Within r2SCAN, a (11-20)-oriented ordered In0.75Al0.25As surface in P3m1, No. 156 (6.3 Å film) is found to have a calculated smallest direct gap of 1.303 eV.
Within PBEsol, a (11-20) film of FrLuS2 (about 8 Å thick (on the ordered crystal's own axes)) is found to have an electron affinity of 1.96 eV.